First-principles data

Nb3Te2 in P21/m by r2SCAN → average Bader volume of Nb 17.2 Å³, average Bader volume of Te 30.7 Å³
Ca2Rb2CsBr7 in I4/mmm by r2SCAN → r2SCAN gap without SOC 5.01 eV
Rh2VAl in P4/mmm by r2SCAN → average Bader volume of Rh 19.4 Å³, average Bader volume of V 9.9 Å³, average Bader volume of Al 5.0 Å³
C16H14N2O5 in P-1 by r²SCAN+rVV10 → effective hole mass along a direction tilted 6° from the c axis 0.79 m₀, m* of holes at 22° from the normal to (100) 5.0 m₀
PdAgLiF5 in C2/c by r2SCAN → E_form -1.8 eV per atom
Np3PbK4O12 in Im-3m by r²SCAN+U → electron occupation of the 3p subshell per potassium atom 6.0, occupied K 3p band center relative to the valence band maximum -12.49 eV, electron occupation of the 6s subshell per lead atom 1.8, occupied Pb 6s band center relative to the valence band maximum -5.35 eV, electron occupation of the 6p subshell per lead atom 0.8, occupied Pb 6p band center relative to the valence band maximum -3.82 eV
BiMnO5P in P21/c by r²SCAN+U → Pugh's ductility index (B/G) 1.98, longitudinal speed of sound 4.81 km s⁻¹, S-wave velocity VS 2.64 km s⁻¹, average sound velocity 2.94 km s⁻¹, Debye temperature 368 K, κL,min 0.99 W/m-K
Cu2Ba3Ge4 in C2/m by r2SCAN → shear modulus μ 30.8 GPa, tensile modulus 76.7 GPa, Poisson ratio (ν) 0.25, ρ 5.76 g/cc, incompressibility K 50.2 GPa, universal anisotropy index A^U 0.06
GaNi2La2 in P4/mbm by r2SCAN → Vzz(La) 5.54 ×10²¹ V/m², EFG asymmetry parameter η at the La site 0.79, magnitude of CQ(La) 27.6 MHz, frequency of the uppermost La NQR line 5.52 MHz, Vzz(Ni) 6.05 ×10²¹ V/m², EFG asymmetry parameter η at the Ni site 0.17
Cs2TlLuF6 in Fm-3m by r2SCAN → electron occupation of the 5d subshell per lutetium atom 1.1, occupied Lu 5d band center relative to the valence band maximum -3.48 eV, electron occupation of the 4f subshell per lutetium atom 14, occupied Lu 4f band center relative to the valence band maximum -1.29 eV, electron occupation of the 2p subshell per fluorine atom 5.7, occupied F 2p band center relative to the valence band maximum -2.96 eV
AuSbSe in C2/c by r²SCAN+rVV10 → nearest-neighbour Au–Se distance 2.59 Å, nearest-neighbour Sb–Se distance 2.62 Å
PdCa3 in Pnma by r2SCAN → optical reflectivity R at 450 nm 52 %, optical reflectivity R at 550 nm 67 %, optical reflectivity R at 633 nm 71 %, optical reflectivity R at 650 nm 71 %
Ni19Er3B10 in C2/m by r2SCAN → plasma energy 2.06 eV, rms Fermi velocity ⟨v_F²⟩^(1/2) 1.79 ×10⁵ m/s, product of electrical resistivity ρ and carrier mean free path λ 22.4 ×10⁻¹⁶ Ω m², ħω_p,min 1.90 eV, highest plasma frequency ωp in any direction 2.17 eV, best-axis ρλ 20.4 ×10⁻¹⁶ Ω m²
Ra2B2O5 in P-1 by r2SCAN → shear modulus μ 16.7 GPa, tensile modulus 45.1 GPa, Poisson ratio (ν) 0.35, ρ 6.12 g/cc, incompressibility K 38.1 GPa, universal anisotropy index A^U 4.6
Ag5Sb in P-62m by r2SCAN (remark: metallic, and in good metals electrons carry most of the heat) → Pugh's ductility index (B/G) 4.26, longitudinal speed of sound 3.48 km s⁻¹, S-wave velocity VS 1.47 km s⁻¹, average sound velocity 1.66 km s⁻¹, Debye temperature 187 K, κL,min 0.51 W/m-K
Bi2ZnK4 in C2221 by r²SCAN+rVV10 → E_hull 0.0 meV per atom, crystal binding energy relative to isolated atoms 1.96 eV per atom, ρ 3.81 g/cc, SOC-corrected formation energy -0.460 eV per atom
KHPO3F in P21 by r2SCAN → stiffness coefficient c44 8.7 GPa, stiffness coefficient c55 10.6 GPa, stiffness coefficient c66 6.3 GPa, stiffness coefficient c15 -4.5 GPa, stiffness coefficient c25 -0.1 GPa, stiffness coefficient c35 -6.0 GPa
Ba2PdOsO6 in C2/m by r2SCAN → Vzz(Ba) 8.70 ×10²¹ V/m², EFG asymmetry parameter η at the Ba site 0.76, magnitude of CQ(Ba) 49.7 MHz, frequency of the uppermost Ba NQR line 27.1 MHz
Au2SrSe2 in I41/amd by r²SCAN+rVV10 shifted to the HSE06 gap → calculated absorption onset relative to the band gap 0.29 eV, absorption threshold for vertical transitions at α = 10 μm⁻¹ 3.03 eV, linear absorption coefficient (direct transitions, 589 nm) 0.00 per μm, limiting efficiency of a 0.5-micrometre-thick solar cell based on the direct absorption spectrum 9.9 %
MgRaAs2 in Fmm2 by HSE06 → calculated E_gap with SO coupling 0.06 eV
Sr2UPuO6 in P21/c by r²SCAN+U → hole effective density of states (Nv) at 300 K 5.7e+20 per cm³, energy separation to the next valence band of the same spin 0.00 eV
Ga2ZnRh5Y2 in P4/mbm by r2SCAN → Y-4d N(EF) per eV per Y atom 0.32, Rh-4d N(EF) per eV per Rh atom 0.45, Zn-3d N(EF) per eV per Zn atom 0.009, Ga-4s N(EF) per eV per Ga atom 0.041, Ga-4p N(EF) per eV per Ga atom 0.27
Li2YSbS4 in Imma by r2SCAN → splitting of the top two valence bands 0.07 eV
In2HgNa2I6 in P-1 by r²SCAN+rVV10 → E_hull 68 meV per atom, crystal binding energy relative to isolated atoms 2.34 eV per atom, ρ 4.15 g/cc, SOC-corrected formation energy -0.780 eV per atom
InAg2Ca in P63/mmc by r2SCAN → resistivity–mean free path product along the worst axis 16.7 ×10⁻¹⁶ Ω m²
NpPtK2O6 in I4/mmm by HSE06 → calculated lowest direct bandgap 0.84 eV
Rb2Pt3NpS6 in Fmmm by r²SCAN+rVV10 shifted to the HSE06 gap → calculated absorption onset relative to the band gap 0.09 eV, absorption threshold for vertical transitions at α = 10 μm⁻¹ 2.43 eV, linear absorption coefficient (direct transitions, 589 nm) 0.18 per μm, limiting efficiency of a 0.5-micrometre-thick solar cell based on the direct absorption spectrum 19.0 %
TiF4 in C2/c by r²SCAN+rVV10 → stiffness coefficient c44 19.1 GPa, stiffness coefficient c55 19.3 GPa, stiffness coefficient c66 7.6 GPa, stiffness coefficient c15 -8.1 GPa, stiffness coefficient c25 0.4 GPa, stiffness coefficient c35 -13.2 GPa
NaC3H2O3N3·H2O in P-1 by r²SCAN+rVV10 → electron occupation of the 2p subshell per carbon atom 1.8, occupied C 2p band center relative to the valence band maximum -6.25 eV, electron occupation of the 2p subshell per oxygen atom 4.8, occupied O 2p band center relative to the valence band maximum -2.55 eV, electron occupation of the 2p subshell per nitrogen atom 3.9, occupied N 2p band center relative to the valence band maximum -4.69 eV
MgNiO2H2Cl2 in P3m1 by r²SCAN+U+rVV10 shifted to the HSE06 gap → static refractive index n(0) 1.77, clamped-ion dielectric permittivity ε(∞) 3.13, RI at 589 nm 1.79, Δn (long-wavelength limit) 0.001, birefringence Δn at 589 nm 0.004, Abbe value 45
Ir2RhFe in P4/mmm by r2SCAN → ε2^inter(0.5 eV) 183, ε2^inter(0.75 eV) 119, ε2^inter(1 eV) 81, ε2^inter(1.25 eV) 64, ε2^inter(1.5 eV) 53, ε2^inter(2 eV) 38
RhRuCr4 in F-43m by r2SCAN (remark: metallic, and in good metals electrons carry most of the heat) → Pugh's ductility index (B/G) 2.00, longitudinal speed of sound 6.77 km s⁻¹, S-wave velocity VS 3.71 km s⁻¹, average sound velocity 4.13 km s⁻¹, Debye temperature 536 K, κL,min 1.5 W/m-K